[LC-ωPBE-D3(BJ)/SMD//B3LYP-D4 with no outer waters] aqueous conversion of [In(C4H5O4)(OH)(H2O)4]⁺ (octahedral, singlet, ligand bound by 1 carboxyl O, protonated at carboxyl O) to [In(C4H4O4)(H2O)5]⁺ (octahedral, singlet, ligand bound by 1 carboxyl O), balanced by liquid water; ligand, in any protonation state: succinate (remark: not checked against measurements): standard Gibbs energy change at 25 °C = -5.4 kJ mol⁻¹
[r2SCAN-D4/SMD//B3LYP-D4 with no outer waters] the aqueous conversion of [Bi(H2PO4)(OH)(H2O)4]⁺ (pentagonal pyramidal, singlet, ligand bound by 1 phosphoryl O, protonated at phosphoryl O ×2) to [Bi(H2PO4)(OH)(H2O)3]⁺ (square pyramidal, singlet, ligand bound by 1 phosphoryl O, protonated at phosphoryl O ×2), balanced by liquid water; ligand, in any protonation state: phosphate (remark: not checked against measurements): standard Gibbs energy change at 25 °C = 1.0 kJ mol⁻¹